First-principles data

We ran PBE0-D3(BJ) on the gas-phase reaction ZnCl2(C2H4) → ZnCl2 + C2H4 (remark: a ligand is only loosely held) and found that its shortest Zn-C distance to the leaving group in the reactant geometry is 2.581 Å, its longest Zn-C(leaving ligand) distance in the reactant geometry is 2.585 Å, its total Wiberg-Mayer bond order to the leaving ligand is 0.13, its sum of Bader atomic charges over the leaving ligand in the reactant is 0.11 e and its electronic dissociation energy to frozen fragments is 52 kJ mol⁻¹. We ran PBE0-D3(BJ) on the gas-phase reaction Zn(MeCp)2 → Zn(MeCp) + MeCp and found that its shortest Zn-C distance to the leaving group in the reactant geometry is 1.973 Å, its longest Zn-C(leaving ligand) distance in the reactant geometry is 3.294 Å, its total Wiberg-Mayer bond order to the leaving ligand is 0.67, its relaxed bond stiffness (inverse compliance) of the bond being cleaved is 187 N/m, its sum of Bader atomic charges over the leaving ligand in the reactant is -0.45 e and its electronic dissociation energy to frozen fragments is 293 kJ mol⁻¹.